{"formula": "UPtSn", "sg": "F-43m", "case": "119Sn Mössbauer spectrum", "xc": "DFT (r2SCAN)", "Sn Mössbauer isomer shift with respect to CaSnO3 or SnO2 [mm/s]": 1.78, "Sn quadrupole splitting [mm/s]": 0.00, "electric field gradient (EFG) Vzz at tin nuclei [×10²¹ V/m²]": -0.041, "EFG asymmetry parameter η at the Sn site": 0.00}
{"formula": "Rb3Mg2SnCl9", "sg": "P-3m1, trigonal", "case": "Sn-119 Mossbauer data", "xc": "r2SCAN+rVV10", "Sn Mössbauer isomer shift with respect to CaSnO3 or SnO2 [mm/s]": 4.41, "Sn quadrupole splitting [mm/s]": 0.07, "electric field gradient (EFG) Vzz at tin nuclei [×10²¹ V/m²]": -0.90, "EFG asymmetry parameter η at the Sn site": 0.00}
{"formula": "CoPt9Sn2", "sg": "P4/mmm, tetragonal", "case": "Sn-119 Mossbauer data", "xc": "DFT (r2SCAN)", "Sn Mössbauer isomer shift with respect to CaSnO3 or SnO2 [mm/s]": 1.43, "Sn quadrupole splitting [mm/s]": -0.10, "electric field gradient (EFG) Vzz at tin nuclei [×10²¹ V/m²]": 1.21, "EFG asymmetry parameter η at the Sn site": 0.00}
{"formula": "Ba5Sn2Sb6", "sg": "Pbam, orthorhombic", "case": "Sn-119 Mossbauer data", "xc": "r2SCAN+rVV10", "Sn Mössbauer isomer shift with respect to CaSnO3 or SnO2 [mm/s]": 1.94, "Sn quadrupole splitting [mm/s]": 0.39, "electric field gradient (EFG) Vzz at tin nuclei [×10²¹ V/m²]": -4.50, "EFG asymmetry parameter η at the Sn site": 0.59}
{"formula": "MgFeSn4", "sg": "I4/mcm, tetragonal", "case": "Sn-119 Mossbauer data", "xc": "DFT (r2SCAN)", "Sn Mössbauer isomer shift with respect to CaSnO3 or SnO2 [mm/s]": 2.34, "Sn quadrupole splitting [mm/s]": 0.92, "electric field gradient (EFG) Vzz at tin nuclei [×10²¹ V/m²]": -10.8, "EFG asymmetry parameter η at the Sn site": 0.43}
{"formula": "Zn11Sn", "sg": "I41/amd, tetragonal", "case": "Sn-119 Mossbauer data", "xc": "DFT (r2SCAN)", "Sn Mössbauer isomer shift with respect to CaSnO3 or SnO2 [mm/s]": 3.46, "Sn quadrupole splitting [mm/s]": 0.45, "electric field gradient (EFG) Vzz at tin nuclei [×10²¹ V/m²]": -5.39, "EFG asymmetry parameter η at the Sn site": 0.00}
{"formula": "Ni3InSnS2", "sg": "R-3m, rhombohedral", "case": "Sn-119 Mossbauer data", "xc": "DFT (r2SCAN)", "Sn Mössbauer isomer shift with respect to CaSnO3 or SnO2 [mm/s]": 2.45, "Sn quadrupole splitting [mm/s]": 2.23, "electric field gradient (EFG) Vzz at tin nuclei [×10²¹ V/m²]": -26.9, "EFG asymmetry parameter η at the Sn site": 0.00}
{"formula": "K2TiSnCl8", "sg": "P2/m, monoclinic", "case": "Sn-119 Mossbauer data", "xc": "r2SCAN+rVV10", "Sn Mössbauer isomer shift with respect to CaSnO3 or SnO2 [mm/s]": 4.03, "Sn quadrupole splitting [mm/s]": 1.29, "electric field gradient (EFG) Vzz at tin nuclei [×10²¹ V/m²]": -15.0, "EFG asymmetry parameter η at the Sn site": 0.47}
{"formula": "La4Pd12Sn", "sg": "Im-3m, cubic", "case": "Sn-119 Mossbauer data", "xc": "DFT (r2SCAN)", "Sn Mössbauer isomer shift with respect to CaSnO3 or SnO2 [mm/s]": 1.47, "Sn quadrupole splitting [mm/s]": 0.00}
{"formula": "MgSn2F6", "sg": "P21/c, monoclinic", "case": "Sn-119 Mossbauer data", "xc": "DFT (r2SCAN)", "Sn Mössbauer isomer shift with respect to CaSnO3 or SnO2 [mm/s]": 3.36, "Sn quadrupole splitting [mm/s]": 1.97, "electric field gradient (EFG) Vzz at tin nuclei [×10²¹ V/m²]": -23.7, "EFG asymmetry parameter η at the Sn site": 0.08}
{"formula": "Mg2Au4GaSn", "sg": "R-3m, rhombohedral", "case": "Sn-119 Mossbauer data", "xc": "DFT (r2SCAN)", "Sn Mössbauer isomer shift with respect to CaSnO3 or SnO2 [mm/s]": 2.28, "Sn quadrupole splitting [mm/s]": -0.40, "electric field gradient (EFG) Vzz at tin nuclei [×10²¹ V/m²]": 4.80, "EFG asymmetry parameter η at the Sn site": 0.00}
{"formula": "Mg2SnI6", "sg": "C2/m, monoclinic", "case": "Sn-119 Mossbauer data", "xc": "r2SCAN+rVV10", "Sn Mössbauer isomer shift with respect to CaSnO3 or SnO2 [mm/s]": 4.07, "Sn quadrupole splitting [mm/s]": -0.09, "electric field gradient (EFG) Vzz at tin nuclei [×10²¹ V/m²]": 1.10, "EFG asymmetry parameter η at the Sn site": 0.46}
{"formula": "Sc2Au2Sn", "sg": "P4/mbm, tetragonal", "case": "Sn-119 Mossbauer data", "xc": "DFT (r2SCAN)", "Sn Mössbauer isomer shift with respect to CaSnO3 or SnO2 [mm/s]": 1.85, "Sn quadrupole splitting [mm/s]": -0.31, "electric field gradient (EFG) Vzz at tin nuclei [×10²¹ V/m²]": 3.71, "EFG asymmetry parameter η at the Sn site": 0.00}
{"formula": "Mg4Ag3Sn", "sg": "R-3m", "case": "119Sn Mössbauer spectrum", "xc": "DFT (r2SCAN)", "Sn Mössbauer isomer shift with respect to CaSnO3 or SnO2 [mm/s]": 2.21, "Sn quadrupole splitting [mm/s]": -0.26, "electric field gradient (EFG) Vzz at tin nuclei [×10²¹ V/m²]": 3.12, "EFG asymmetry parameter η at the Sn site": 0.00}
{"formula": "Ca8SnGe2", "sg": "C2/m, monoclinic", "case": "Sn-119 Mossbauer data", "xc": "DFT (r2SCAN)", "Sn Mössbauer isomer shift with respect to CaSnO3 or SnO2 [mm/s]": 2.01, "Sn quadrupole splitting [mm/s]": 1.13, "electric field gradient (EFG) Vzz at tin nuclei [×10²¹ V/m²]": 11.9, "EFG asymmetry parameter η at the Sn site": 0.99}
{"formula": "TlSn2VF8", "sg": "P-1", "case": "119Sn Mössbauer spectrum", "xc": "DFT (r2SCAN)", "Sn Mössbauer isomer shift with respect to CaSnO3 or SnO2 [mm/s]": 3.48, "Sn quadrupole splitting [mm/s]": 1.91, "electric field gradient (EFG) Vzz at tin nuclei [×10²¹ V/m²]": -22.4, "EFG asymmetry parameter η at the Sn site": 0.41}
{"formula": "Gd3CuSnS7", "sg": "P63, hexagonal", "case": "Sn-119 Mossbauer data", "xc": "DFT (r2SCAN)", "Sn Mössbauer isomer shift with respect to CaSnO3 or SnO2 [mm/s]": 1.36, "Sn quadrupole splitting [mm/s]": 0.24, "electric field gradient (EFG) Vzz at tin nuclei [×10²¹ V/m²]": -2.87, "EFG asymmetry parameter η at the Sn site": 0.00}
{"formula": "K2SnCl4F2", "sg": "C2/m, monoclinic", "case": "Sn-119 Mossbauer data", "xc": "r2SCAN+rVV10", "Sn Mössbauer isomer shift with respect to CaSnO3 or SnO2 [mm/s]": 0.36, "Sn quadrupole splitting [mm/s]": 0.29, "electric field gradient (EFG) Vzz at tin nuclei [×10²¹ V/m²]": -3.53, "EFG asymmetry parameter η at the Sn site": 0.16}
{"formula": "Li2CrSnF6", "sg": "P1, triclinic", "case": "Sn-119 Mossbauer data", "xc": "DFT (r2SCAN)", "Sn Mössbauer isomer shift with respect to CaSnO3 or SnO2 [mm/s]": 3.80, "Sn quadrupole splitting [mm/s]": 1.65, "electric field gradient (EFG) Vzz at tin nuclei [×10²¹ V/m²]": -19.7, "EFG asymmetry parameter η at the Sn site": 0.26}
{"formula": "Hf6SnSb2", "sg": "P-62m, hexagonal", "case": "Sn-119 Mossbauer data", "xc": "DFT (r2SCAN)", "Sn Mössbauer isomer shift with respect to CaSnO3 or SnO2 [mm/s]": 1.66, "Sn quadrupole splitting [mm/s]": 1.04, "electric field gradient (EFG) Vzz at tin nuclei [×10²¹ V/m²]": -12.6, "EFG asymmetry parameter η at the Sn site": 0.00}
{"formula": "SrIrPdGaSn", "sg": "P4/nmm, tetragonal", "case": "Sn-119 Mossbauer data", "xc": "DFT (r2SCAN)", "Sn Mössbauer isomer shift with respect to CaSnO3 or SnO2 [mm/s]": 1.90, "Sn quadrupole splitting [mm/s]": 0.93, "electric field gradient (EFG) Vzz at tin nuclei [×10²¹ V/m²]": -11.3, "EFG asymmetry parameter η at the Sn site": 0.00}
{"formula": "La12SnGe4S28", "sg": "P1, triclinic", "case": "Sn-119 Mossbauer data", "xc": "DFT (r2SCAN)", "Sn Mössbauer isomer shift with respect to CaSnO3 or SnO2 [mm/s]": 1.11, "Sn quadrupole splitting [mm/s]": -0.14, "electric field gradient (EFG) Vzz at tin nuclei [×10²¹ V/m²]": 1.71, "EFG asymmetry parameter η at the Sn site": 0.31}
{"formula": "LaPd4CuSn2", "sg": "R-3m, rhombohedral", "case": "Sn-119 Mossbauer data", "xc": "DFT (r2SCAN)", "Sn Mössbauer isomer shift with respect to CaSnO3 or SnO2 [mm/s]": 1.60, "Sn quadrupole splitting [mm/s]": -0.47, "electric field gradient (EFG) Vzz at tin nuclei [×10²¹ V/m²]": 5.65, "EFG asymmetry parameter η at the Sn site": 0.00}
{"formula": "SrGa2Sn2", "sg": "I4/mmm, tetragonal", "case": "Sn-119 Mossbauer data", "xc": "DFT (r2SCAN)", "Sn Mössbauer isomer shift with respect to CaSnO3 or SnO2 [mm/s]": 2.37, "Sn quadrupole splitting [mm/s]": 1.40, "electric field gradient (EFG) Vzz at tin nuclei [×10²¹ V/m²]": -16.9, "EFG asymmetry parameter η at the Sn site": 0.00}
{"formula": "RbLiSnO2", "sg": "C2/m, monoclinic", "case": "Sn-119 Mossbauer data", "xc": "r2SCAN+rVV10", "Sn Mössbauer isomer shift with respect to CaSnO3 or SnO2 [mm/s]": 2.30, "Sn quadrupole splitting [mm/s]": 2.45, "electric field gradient (EFG) Vzz at tin nuclei [×10²¹ V/m²]": -29.5, "EFG asymmetry parameter η at the Sn site": 0.12}
{"formula": "Na2SnSi2O7", "sg": "P-1, triclinic", "case": "Sn-119 Mossbauer data", "xc": "DFT (r2SCAN)", "Sn Mössbauer isomer shift with respect to CaSnO3 or SnO2 [mm/s]": -0.19, "Sn quadrupole splitting [mm/s]": 0.19, "electric field gradient (EFG) Vzz at tin nuclei [×10²¹ V/m²]": -2.17, "EFG asymmetry parameter η at the Sn site": 0.53}
{"formula": "Co2TiSn", "sg": "P63/mmc, hexagonal", "case": "Sn-119 Mossbauer data", "xc": "DFT (r2SCAN)", "Sn Mössbauer isomer shift with respect to CaSnO3 or SnO2 [mm/s]": 1.20, "Sn quadrupole splitting [mm/s]": 0.21, "electric field gradient (EFG) Vzz at tin nuclei [×10²¹ V/m²]": -2.59, "EFG asymmetry parameter η at the Sn site": 0.00}
{"formula": "SnV2O6", "sg": "C2/m, monoclinic", "case": "Sn-119 Mossbauer data", "xc": "DFT (r2SCAN)", "Sn Mössbauer isomer shift with respect to CaSnO3 or SnO2 [mm/s]": 0.34, "Sn quadrupole splitting [mm/s]": -0.93, "electric field gradient (EFG) Vzz at tin nuclei [×10²¹ V/m²]": 11.0, "EFG asymmetry parameter η at the Sn site": 0.37}
{"formula": "SnSbTe4", "sg": "C2/m, monoclinic", "case": "Sn-119 Mossbauer data", "xc": "r2SCAN+rVV10", "Sn Mössbauer isomer shift with respect to CaSnO3 or SnO2 [mm/s]": 2.38, "Sn quadrupole splitting [mm/s]": -0.52, "electric field gradient (EFG) Vzz at tin nuclei [×10²¹ V/m²]": 6.22, "EFG asymmetry parameter η at the Sn site": 0.12}
{"formula": "RbSnVCl6", "sg": "P312", "case": "119Sn Mössbauer spectrum", "xc": "r2SCAN+rVV10", "Sn Mössbauer isomer shift with respect to CaSnO3 or SnO2 [mm/s]": 4.23, "Sn quadrupole splitting [mm/s]": -0.29, "electric field gradient (EFG) Vzz at tin nuclei [×10²¹ V/m²]": 3.55, "EFG asymmetry parameter η at the Sn site": 0.00}
{"formula": "Zn3SnF8", "sg": "Cm, monoclinic", "case": "Sn-119 Mossbauer data", "xc": "DFT (r2SCAN)", "Sn Mössbauer isomer shift with respect to CaSnO3 or SnO2 [mm/s]": 3.46, "Sn quadrupole splitting [mm/s]": 2.06, "electric field gradient (EFG) Vzz at tin nuclei [×10²¹ V/m²]": -24.9, "EFG asymmetry parameter η at the Sn site": 0.07}
{"formula": "SrPd2Sn", "sg": "Pnma", "case": "119Sn Mössbauer spectrum", "xc": "DFT (r2SCAN)", "Sn Mössbauer isomer shift with respect to CaSnO3 or SnO2 [mm/s]": 1.68, "Sn quadrupole splitting [mm/s]": -0.86, "electric field gradient (EFG) Vzz at tin nuclei [×10²¹ V/m²]": 9.97, "EFG asymmetry parameter η at the Sn site": 0.48}